Computed values

gas-phase reaction BiH2(tBu) → BiH2 + tBu by PBE0-D3(BJ) (remark: not checked against measurements) → bond-breaking enthalpy at 298 K 163.0 kJ/mol, reaction entropy at a temperature of 298 K and a pressure of 1 bar 179 J/(mol K)
gas-phase reaction Co(acac)(cod) → Co(cod) + acac, acac: acetylacetonato, cod: 1,5-cyclooctadiene by ωB97M-V//PBE0-D3(BJ) (remark: not checked against measurements; a ground state's spin is unsure; spin-contaminated) → bond-breaking enthalpy at 298 K 425.8 kJ/mol, ΔG (298 K, 1 bar) 370 kJ/mol, ΔG (500 K, 1 bar) 330 kJ/mol, ΔG (700 K, 1 bar) 289 kJ/mol